Calculated properties

| crystal | symmetry | case | theory | remark | result |
|---|---|---|---|---|---|
| KFeHf2O6 | Amm2 | - | r²SCAN+rVV10 | not the ground state | hole effective mass mh* harmonically averaged over directions 1.772 m_0; maximum local spin moment 4.030 μ_B |
| ordered Ga₀.₇₅Al₀.₂₅N | P3m1 | +1.6% uniaxial strain along [0001] | r2SCAN | - | hole effective mass mh* harmonically averaged over directions 0.625 m_0; strain energy Es 3.219 meV atom⁻¹; uniaxial tensile stress (negative in compression) 5.931 GPa |